Calculations on a neutral gallium-site vacancy in Ti₂GaAs₃ [P-6m2] (supercell of 24 atoms) with revPBE yield a near-Fermi-level density of states (DOS, window half-width ≈ 0.4 eV) of 0.457 states/eV per atom.
Calculations on titanium on the scandium site in C15 ScAl₂ [Fd-3m] (1 out of 8) with DFT (LDA) yield a near-Fermi-level density of states (DOS, window half-width ≈ 0.4 eV) of 0.552 states/eV per atom.
With DFT (LDA), we obtain for PdWO₄ [Cmmm] (remark: doubtful: it includes the strain energy of another functional's geometry) a ΔH_f of -1.70 eV/atom.
With DFT (r2SCAN), we obtain for the (110) surface of vacancy-ordered double perovskite Cs2SnCl6 [Fm-3m] (11.0 Å film) an average nearest-neighbour interatomic distance of 2.709 Å, an extent of the slab's atomic coordinates along the surface normal of 10.80 Å and a minimum nearest-neighbour distance of 2.424 Å.
With r2SCAN+D3(BJ), we obtain for a 2D sheet of SnSTe a near-Fermi-level density of states (DOS, window half-width ≈ 0.4 eV) of 0.182 states/eV per atom.
Calculations on a sheet of Cu2SO4 [Fddd] (2 layers) with r2SCAN+D3(BJ) yield a harmonic mean of the directional hole effective masses of 2.196 mₑ.
With DFT-PBEsol, we obtain for MgGeO₃ [R32] (remark: doubtful) a harmonic mean of the directional hole effective masses of 2.486 mₑ.
With DFT-PBE, we obtain for a (11-20) slab of SnSi₅ [P3m1] (hydrogen-terminated film, 6.0 Å thick) a valence band maximum below the vacuum level of 4.86 eV.
With DFT (LDA), we obtain for ordered Sn₀.₅Si₁.₅GeN₄ [Pm] (remark: doubtful: it includes the strain energy of another functional's geometry) a ΔH_f of -0.80 eV/atom.
With revPBE, we obtain for InGaAl2O6 [Cm] a ΔH_f of -2.13 eV/atom.
With DFT-PBEsol, we obtain for a (11-20) slab of CoPd [R-3m] (9.2 Å thick layer) a net spin moment of 1.07 Bohr magnetons per atom.
With DFT-PBE, we obtain for ordered CdS₀.₅Se₀.₅ [R3m] a cell length a of 4.287 Å, a c of 21.04 Å, a D_calc of 4.996 g cm⁻³, an average nearest-neighbour interatomic distance of 2.598 Å and a minimum nearest-neighbour distance of 2.568 Å.
Calculations on HfO₂ [P4₂/nmc] with HSE06@PBE yield a calculated band-gap energy of 6.41 eV. In experiments on HfO2 (phase not stated), the band gap is 5.8 eV (approximate value).
With r2SCAN+rVV10, we obtain for a (110) film of BP (about 11 Å thick, with As for the outermost P) a CBM depth below vacuum of 4.91 eV.
With DFT-PBEsol, we obtain for the (11-20) surface of Pb2SSe [R-3m] (8.5 Å film) an average nearest-neighbour interatomic distance of 2.761 Å, an extent of the slab's atomic coordinates along the surface normal of 6.294 Å and a minimum nearest-neighbour distance of 2.726 Å.
Calculations on a neutral hafnium-on-silicon antisite (site 1 of 2) in ordered Hf₀.₅Zr₀.₅SiO₄ [I-4m2] (supercell of 36 atoms) with HSE06@PBE yield a calculated maximum gap around the Fermi energy of 6.891 eV and a calculated highest occupied to lowest unoccupied eigenvalue gap of 6.891 eV.